GGA-PBEsol gives La2Rh3Hg [R-3m] an electronic density of states near the Fermi level (within about 0.4 eV) of 0.656 states/eV per atom. GGA-PBEsol predicts that a neutral Ge_Ga center in Ca3RhGa3Ge2 [P-62m] (27 atoms per supercell) has an electronic density of states near the Fermi level (within about 0.4 eV) of 0.420 states/eV per atom. HSE06 predicts that Ba2Fe3CuGa10 [Cm] has an electronic density of states near the Fermi level (within about 0.4 eV) of 0.314 states/eV per atom, a spin polarisation of the electronic states near the Fermi level of -12.04 % and a maximum spin magnetic moment on a single atom of 2.903 Bohr magnetons. r²SCAN gives a neutral Co vacancy in ZrNbCo4 [F-43m] (24-atom cell) an electronic density of states near the Fermi level (within about 0.4 eV) of 1.146 states/eV per atom, a spin polarisation of the electronic states near the Fermi level of -3.59 %, a total spin moment per cell of 18.68 Bohr magnetons and a maximum spin magnetic moment on a single atom of 1.621 Bohr magnetons. GGA-PBEsol gives Pt substituting for Ni (next to 4 Fe, 4 Mn and 4 Ni) in Mn2Fe3Pd3Ni2 [P4mm] (12.5% Pt) (remark: not the ground state) an electronic density of states near the Fermi level (within about 0.4 eV) of 0.884 states/eV per atom, a spin polarisation of the electronic states near the Fermi level of -45.88 %, a total spin moment per cell of 72.97 Bohr magnetons and a maximum spin magnetic moment on a single atom of 3.721 Bohr magnetons. vdW-DF-cx predicts that Ti2CrTa3C6 [C2/m] has an electronic density of states near the Fermi level (within about 0.4 eV) of 0.356 states/eV per atom, a spin polarisation of the electronic states near the Fermi level of 10.90 % and a maximum spin magnetic moment on a single atom of 1.559 Bohr magnetons. HISS gives Te substituting for Se in Zr5Pb3Se [P63/mcm] (1 in 4) an electronic density of states near the Fermi level (within about 0.4 eV) of 0.324 states/eV per atom. r²SCAN predicts that a neutral S interstitial in Pt3SeS3Te2 [P3m1] (36-atom cell) has an electronic density of states near the Fermi level (within about 0.4 eV) of 0.295 states/eV per atom. LDA predicts that Cu3AsS4 [P-43m] has an electronic density of states near the Fermi level (within about 0.4 eV) of 0.381 states/eV per atom. HSE06 gives NbRh [P4/mmm] an electronic density of states near the Fermi level (within about 0.4 eV) of 0.686 states/eV per atom. GGA-PBEsol predicts that CuCdZn2O4 [P3m1] has an electronic density of states near the Fermi level (within about 0.4 eV) of 0.477 states/eV per atom, a spin polarisation of the electronic states near the Fermi level of -15.07 % and a maximum spin magnetic moment on a single atom of 0.190 Bohr magnetons. r²SCAN predicts that a neutral v_Sb center (site 1 of 2) in ordered InAs0.4Sb0.6 [C2/m] (30 atoms per supercell) has an electronic density of states near the Fermi level (within about 0.4 eV) of 0.419 states/eV per atom. GGA-PBEsol predicts that a neutral Zn_Bi center in Sc6ZnBi2 [P-62m] (27 atoms per supercell) has an electronic density of states near the Fermi level (within about 0.4 eV) of 1.407 states/eV per atom. HISS gives a Ba_Ca center in CaHfPd6 [P4/mmm] (1 of 4 replaced) an electronic density of states near the Fermi level (within about 0.4 eV) of 0.188 states/eV per atom. HSE06 gives a W_Pd center in Pd2B [Pnnm] (1 of 16 replaced) an electronic density of states near the Fermi level (within about 0.4 eV) of 0.247 states/eV per atom. HSE06 gives Y3Tl [R-3m] (with +0.75% equibiaxial strain applied parallel to (111)) an electronic density of states near the Fermi level (within about 0.4 eV) of 1.170 states/eV per atom.